First-principles data

Calculations on the (0001) surface plane of Ir2In3 [P-3m1] (t_film = 5.5 Å) with LDA (remark: doubtful) yield a density of states within about 0.2 eV of the Fermi energy of 0.768 states/eV per atom.
With r²SCAN, we obtain for a neutral H interstitial in GaAl6As7 [I-4m2] (28-atom cell, from the pure elements) a formation energy of 2.0 eV.
With HSE12s+SOC, we obtain for substitutional Ag on the Li site in Li3LaNb4O12 [Im-3] (on 1 of 6 sublattice sites) a density of states within about 0.4 eV of the Fermi energy of 0.166 states/eV per atom.
Calculations on a (001) surface slab of BaY3Ru (ca. 13 Å thick, in the ordered crystal's own setting) with GGA-PBEsol yield a work function φ of 2.8 eV.
With r2SCAN+SOC, we obtain for the (10-10) surface of La2Pd3Zn6 [P-62m] (19.8 Å film) a density of states within about 0.2 eV of the Fermi energy of 0.481 states/eV per atom.
Calculations on a neutral vacant Rh site in La3Rh2 [R-3] (supercell of 30 atoms, under rhodium-rich conditions) with BEEF-vdW (remark: doubtful: it includes the strain energy of another functional's geometry) yield a formation energy of 1.9 eV.
With r2SCAN+SOC, we obtain for the (101) surface plane of Ba5CaMg4 [P4/mmm] (t_film = 12.6 Å) a work function φ of 2.7 eV.
With GGA-PBEsol, we obtain for MgSnCoF6 [P312] a ΘD (elastic) of 339.4 K.